Computed values

amorphous In-Ga-Zn oxide (In:Ga:Zn = 1:1:2), Ga atom (neighbours O at 1.83, 1.84 and 1.85 Å; H at 1.62 Å; nearest metal Ga at 3.08 Å; 1.62 Å from the defect) at an O vacancy holding one H (charge -1; as H on metal; the missing O was bonded to 2 Ga and 1 Zn; nearest metals In at 1.8 Å, Zn at 2.1 Å, Ga at 2.7 Å, In at 3.0 Å and Ga at 3.1 Å) | LAK ΔSCF on r2SCAN geometries (remark: not checked against measurements; a learned potential made the glass; it may ionize in a larger cell; metals trap two of the electrons, and in HSE06 such forms are almost never as stable as charge +1; without the cell's charged background, about 0.2 eV higher per unit of positive charge) | core-level Ga 2p binding-energy shift (relative to its element's mean in the defect-free film) -0.20 eV